DFT results

At the optB88-vdW level, Sr3Pd4Bi2Sb2 (P-3m1) shows a DOS within ~0.4 eV of EF of 0.360 states/eV per atom.
According to PBEsol, neutral Fe_Mn in MnRuFeAl (R3m) (32-atom cell) (remark: doubtful: the average over energy may be far from the value at the Fermi level itself, and can even change the other way) has a DOS within ~0.4 eV of EF of 0.655 states/eV per atom.
According to rMS-RPBEl, Fr2NbF6 (P-3m1) has a DOS within ~0.4 eV of EF of 0.924 states/eV per atom.
According to HISS, TiIrO4 (Pmn21) (remark: doubtful: the average over energy may be far from the value at the Fermi level itself, and can even change the other way) has a DOS within ~0.4 eV of EF of 0.229 states/eV per atom.